According to rev-vdW-DF2, the band of the bend of SiH bonded to three Si (2 modes per cell) at the reacting site after the step GeH4(g) → GeH3* + H* (at two bonded surface atoms (bare Si and bare Si)) on H/Si(110) (H-capped everywhere but the reacting site) (1.3 nm² surface cell) (remark: the product may have lower forms) has a harmonic wavenumber (intensity-weighted mean) of 611 cm-1.